{"compound": "the gas-phase protolysis Al(C2H5)(CH3O)2 + CH3OH → Al(CH3O)3 + C2H6", "method": "r2SCAN-D4//ωB97X-D3(BJ)", "Δ_rH(298 K) [kJ mol⁻¹]": -139.7}